With r2SCAN+rVV10, we obtain for the reaction Na-O + H2 → Na-H + H-O of one molecule with one Na-O bond in amorphous phase of Na2Si2O5 (at a typical 2.24 Å Na–O bond (attacked Na with CN = 5 to O, leaving O bound to 1 Si + 3 Na, angles 86°, 116° and 120° to the bond), at the saddle point) (remark: a learned potential made the glass; other bonds change too; the attacked bond doesn't fully break) a net Bader charge of the sodium atom under attack of 0.86 e, a net Bader charge on the departing O of -1.49 e, a Bader charge of the molecule's attacking hydrogen of -0.59 e and a transferred-H Bader charge of 0.47 e.